Simulation summary

* Co$_6$CuAu (P2/m): EAM (force field) lowest optical-branch frequency at the BZ center (negative for an imaginary mode) 61.39 cm^-1
* CoAu$_5$ (P4/mmm): PBEsol lowest optical-branch frequency at the BZ center (negative for an imaginary mode) 40.06 cm^-1
* C$_4$F$_{12}$O$_5$Sb$_2$ (C2/c): HSE06+D3(BJ) lowest optical-branch frequency at the BZ center (negative for an imaginary mode) 26.34 cm^-1
* BeMg$_2$SSe$_2$ (Imm2): PET-OMAD-S (machine-learned potential) lowest optical-branch frequency at the BZ center (negative for an imaginary mode) 58.13 cm^-1
* Al$_2$In$_2$CaSrTe$_8$ (P422, #89): PBEsol lowest optical-branch frequency at the BZ center (negative for an imaginary mode) 45.27 cm^-1
* Pb2CdSn3S6 (C2/m): PBEsol lowest optical-branch frequency at the BZ center (negative for an imaginary mode) 27.19 cm^-1
* Zr6InBi (Pm-3): PET-MAD-S 1.6 (machine-learned potential) lowest optical-branch frequency at the BZ center (negative for an imaginary mode) 85.33 cm^-1
* C$_6$H$_8$N$_2$ (P2$_1$/c), under 3 GPa: PET-MAD-S 1.6+D3(BJ) (machine-learned potential) lowest optical-branch frequency at the BZ center (negative for an imaginary mode) 90.41 cm^-1
* Hg$_7$S$_5$SeTe (R3m): Stillinger-Weber (force field) lowest optical-branch frequency at the BZ center (negative for an imaginary mode) 20.19 cm^-1
* LaGa$_2$ (P6/mmm), biaxial ε$_∥$ = -2.4%, (11-20) plane: r2SCAN lowest optical-branch frequency at the BZ center (negative for an imaginary mode) 59.96 cm^-1
* Pb$_3$Zn$_2$Se$_2$Te$_3$ (Imm2): PET-OMat-S (machine-learned potential) lowest optical-branch frequency at the BZ center (negative for an imaginary mode) -31.52 cm^-1
* Y$_2$ScInN$_4$ (Cmmm): PET-OMAD-S (machine-learned potential) lowest optical-branch frequency at the BZ center (negative for an imaginary mode) 92.31 cm^-1